| Formula | Theory | Shortest bond from adsorbate C to surface Cu [Å] | C-H bond length within the adsorbate [Å] | Longest C-N bond length within the adsorbate [Å] | N-H bond length within the adsorbate [Å] |
|---|---|---|---|---|---|
| CH3NHCH_ads on copper (111) | rev-vdW-DF2 | 1.99 | 1.10 | 1.45 | 1.03 |